First-principles data

r²SCAN run on amorphous InGaZnO4 (cooled at 270 K/ps), Ga atom (bonded to 4 O; 2.93 Å from the defect) at interstitial H (charge -1; as H on metal; nearest metals Zn at 1.7 Å, In at 1.9 Å, Ga at 2.9 Å, In at 3.1 Å and Ga at 3.5 Å) (remark: not checked against measurements; a learned potential made the glass; usually not the lowest form at this charge; includes a lasting rearrangement of the glass; without the cell's charged background, about 0.2 eV higher per unit of positive charge; with the core hole its sign may differ) finished: ΔE_B(Ga 1s, initial state) with respect to the pristine-film Ga average = 0.03 eV, Ga 1s binding energy shift in the initial-state approximation, relative to the same atom without the defect = -0.01 eV